Simulation summary

formula & symmetry & functional & result \\
\hline
Pb2SnIF5 & Cm & r2SCAN+rVV10 & magnetic moment 0.00 μB/atom \\
YSnSbO6 & P42nm & HSE06 hybrid DFT & calculated band-gap energy 3.45 eV \\